Ni2TiSn (space group Fm-3m), r2SCAN structure by DFT-HSE06 (remark: the lattice has imaginary phonons at 295 K in one or more functionals) -> ρ₀λ product (constant mean free path approximation) 14.4 ×10⁻¹⁶ Ω m²
amorphous InGaZnO$_4$ quenched at 3 K/ps, O atom (neighbours In at 2.05 Å (which has 5 O), In at 2.06 Å (4 O), In at 2.17 Å (5 O); 3.0 Å from the defect) at an O vacancy (charge +2; the missing O was bonded to 2 In, 1 Ga and 1 Zn; nearest metals In at 2.4 Å, In at 2.5 Å, Zn at 2.5 Å, Ga at 2.9 Å and Ga at 3.4 Å), spectrum broadened by 1 eV, photon energies calibrated using the experimental ZnO peak by LAK with a full core hole on r2SCAN geometries (remark: not checked against measurements; a learned potential made the glass) -> O K-edge absorption intensity at the top of peak 1 of 2 (as a cross section) 1.01 Mb, oxygen K-edge photoabsorption cross section at peak 2 of 2 0.78 Mb